DFT results

orthorhombic HoFeB4 (space group Pbam) / r²SCAN (remark: 4f moments left out; the magnetic order is undecided) / net moment: 0.00 μB per atom
(111) tetragonal Ta4MoFe surface (space group P4/mmm) / r²SCAN / surface energy: 2.96 J/m²
(110) half-Heusler ZrRhSb surface / r²SCAN / ionization potential: 4.09 eV
orthorhombic Ba5(BO3)3Br (space group C222_1) / PBE0 / volume: 17.5 Å³ per atom
(310) cubic Mg3InN surface (space group Pm-3m) / r²SCAN / work function: 3.58 eV
Ti10Al3Sb3 (space group Fmm2), double counting: fixed, bands: pbesol, kelvin: 600 / PBEsol+DMFT at 600 K with a fixed double counting, paramagnetic / paramagnet's gap by DMFT: 0.0 eV / mass enhancement by DMFT: 1.25 / electronic heat capacity coefficient γ by DMFT, per formula unit: 33.6 mJ/(mol K²) / paramagnet's largest lasting local moment along one axis by DMFT: 0.23 μB / largest instantaneous local moment along one axis by DMFT: 1.68 μB
rhombohedral LiLa2FeO6 (space group R-3) / HSE06 / Young's modulus in HSE06: 169 GPa / shear modulus: 66 GPa / bulk modulus: 126.7 GPa / shear modulus of the softest plane and direction: 48.3 GPa
(40-1) monoclinic CsGd2CuTe4 surface (space group C2/m) / r²SCAN (remark: may be polar) / surface energy: 0.38 J/m²
monoclinic Rb2Mg3H8 (space group C2/m) / r²SCAN / energy of formation: -0.29 eV per atom
tetragonal strontium molybdate / AFQMC on cohesion (with the RPA's size correction) / cohesive energy by AFQMC: 5.87 eV per atom / share of the cohesive energy that comes from correlation: 49 %
YCu4Al2 (space group I4/mmm) / the RPA on the volume (on r2SCAN's orbitals) / volume by the RPA: 14.95 Å³ per atom
Fe8O9 (space group P1) / HSE06 / largest atomic moment: 3.93 μB / magnetisation: 0.00 T